Crystal	Symmetry	System	Functional	Remark	Result
nitrogen atom replacing selenium in a free-standing 2H-WSe$_{2}$ monolayer	-	-	rev-vdW-DF2	not checked against measurements	formation energy when neutral (from N2 gas and solid Se) 1.03 eV
SiH4 adsorbed on GaN(0001), with NH2 on three in four of the top Ga atoms and NH3 on the rest	-	coverage 0.95 per nm², intact	HSE06-D3//r2SCAN+rVV10	not checked against measurements; the slab has an unscreened polarization field	adsorption energy (negative if bound) -0.26 eV
α-cristobalite SiO$_{2}$(101) with single silanols (one OH per surface Si) at 4.9 per nm²	-	reaction O-Sn(NMe2)3* + H → O-Sn(NMe2)2* + HNMe2 (ligand's removal by a hydrogen atom; following O-H* + Sn(NMe2)4 → O-Sn(NMe2)3* + HNMe2; the grafted Sn is bonded to one O of the surface), cell cross-section 1.63 nm² parallel to the surface	HSE06-D3(BJ)//r2SCAN+rVV10 with a ωB97M-V cluster correction	not checked against measurements; a barrierless path may exist; a lower path may exist; the surface has already gained unpaired spins	activation barrier (from the adsorbed state) 0.96 eV; overall barrier (largest rise from any state to a later one, desorption included) 0.96 eV
silicon-rich hydrogenated amorphous silicon nitride (SiN:H) with 13% H (modelled as Si52N56H16)	-	reaction Si-N + H2O → Si-OH + H-N of one molecule with one Si-N bond, at one 1.78 Å bond picked for a low transition state, with the attacked Si bonded to 3 N and 1 Si, and the leaving N to 3 Si at angles of 103° and 113° to the bond	r2SCAN+rVV10	the glass is a bond-switching model	calculated gap of the cell at Γ (before the molecule comes) 2.51 eV; calculated gap of the cell at Γ (with the molecule beside it, before it reacts) 2.50 eV; calculated gap of the cell at Γ (at the transition state) 2.49 eV; calculated gap of the cell at Γ (in the product) 2.49 eV
gas-phase dissociative ionization e⁻ + PdCp(allyl) → PdCp⁺ + allyl + 2 e⁻	-	-	ωB97M-V//ωB97X-D3(BJ)	not checked against measurements	thermochemical threshold energy at 0 K 9.77 eV
elementary step CH$_{3}$CCH* + * → CH$_{2}$CCH* + H* on Mo(321)	-	-	RPBE//rev-vdW-DF2	-	activation barrier from the adsorbed reactant 0.55 eV; energy of the transition state relative to the gas-phase reactant -2.28 eV
AlRu	No. 221	B interstitial defect (B$_{i}$)	RPBE	not checked against measurements	formation energy relative to that of B's most stable site (extreme Ru-rich limit, where a native defect costs no energy) 0.31 eV; formation energy relative to that of B's most stable site (extreme Al-rich limit, where a native defect costs no energy) 0.00 eV; formation energy relative to that of B's most stable site (chemical potentials midway between their two extremes) 0.00 eV
amorphous Ga-Zn oxide (Ga:Zn = 5:1)	-	O atom (bonded to 2 Ga and 1 Zn at 1.81 to 1.94 Å) (the lower in coupling of 2 such), defect-free, quenched sample 1	r2SCAN with semicore states	such values missed their lab check; a learned potential made the glass	quadrupole coupling C_Q of ¹⁷O -4.81 MHz
gas-phase dissociative electron attachment e⁻ + Co(allyl) → Co⁻ + allyl	-	-	ωB97M-V//ωB97X-D3(BJ)	not checked against measurements	thermochemical threshold energy at 0 K 0.97 eV
C$_{2}$H$_{2}$* on Si-terminated t-MoSi$_{2}$(112)	-	-	optB88-vdW//rev-vdW-DF2	the same calculation in rev-vdW-DF2 missed its lab check on binding energies	harmonic free energy of adsorption at 10 Pa (200 °C) -0.94 eV; harmonic free energy of adsorption at 10 Pa (300 °C) -0.67 eV; harmonic free energy of adsorption at 10 Pa (400 °C) -0.41 eV
gaseous FeS2⁻	-	sextet, anion of: iron disulfide	B2GP-PLYP-D3(BJ)//ωB97X-D3(BJ)	the quartet is spin-contaminated, so the true gap may differ much	electronic energy of the quartet relative to the sextet 0.61 eV
(2×2)-O_hcp/Ru(0001) at θ_O = 0.25	-	C atom (bonded to 3 H and Si; one of 2 alike) of intact adsorbed SiMe2Cl2, adsorbed at an areal density of 0.99/nm²	r2SCAN+rVV10	at best metastable, as a reacted form is lower	bond length C-H 1.09 Å; bond length C-Si 1.84 Å; height above the adsorbate-free surface's top heavy atom 2.7 Å
sinoite (Si$_{2}$N$_{2}$O)	-	N monovacancy complexed with antisite O on the N sublattice (V$_{N}$–O$_{N}$), lowest-energy structure taken separately for each charge	HSE06	not checked against measurements	transition level above valence band (0/-1) 5.23 eV; pressure coefficient of the transition level's height above the valence band (0/-1) 40 meV/GPa; pressure coefficient of the transition level's depth below the conduction band (0/-1) 18 meV/GPa
layered hexagonal (held flat) AlN with Sc on 16.7% of the cation sites	-	clamped to the wurtzite phase's (0001) plane at +1% biaxial strain, one quasi-random Al40Sc8N48 cell	r²SCAN	not checked against measurements	energy relative to the wurtzite film 267.6 meV per formula unit
tetragonal (P42/nmc) phase of Hf$_{0.5}$Zr$_{0.5}$O$_{2}$ doped with Al on 12.5% of cation sites, with 3.12% of the O sites vacant for charge compensation	-	epitaxially strained to the (111) plane of the polar phase at -2% biaxial strain, in its own lowest-energy orientation, single Hf$_{14}$Zr$_{14}$Al$_{4}$O$_{62}$ SQS	r2SCAN+rVV10	this method missed its lab check; the tetragonal cell is distorted, and is tetragonal only on average	mean static permittivity (at fixed strain) 24.3; static permittivity normal to the film (at fixed strain, with its fourfold axis at about 55° to the film's normal) 24.2; lowest principal static permittivity (at fixed strain) 20.2; middle principal static permittivity (at fixed strain) 24.3; highest principal static permittivity (at fixed strain) 28.4
isolated slab with 8 metal-atom layers built from bulk P21/c HfO$_{2}$ in the ($\bar{1}$01) orientation	-	3 O removed per 35 Å² of each surface, with 2 F added in place of each	r2SCAN+rVV10	not checked against measurements	surface energy (mean of both faces, relative to the crystal and free HF and H2O at 0 K) -0.88 J/m2; energy relative to the bulk monoclinic (P21/c) phase and free HF and H2O at 0 K -237.3 meV per cation; energy change from the bare film (per O replaced by 2 F, taking up HF and giving off H2O, negative if favorable) -1.968 eV; magnitude of the difference between its faces' vacuum levels 0.01 eV; change in ionisation energy from the bare film (from the bulk band edge, mean of both faces) 1.40 eV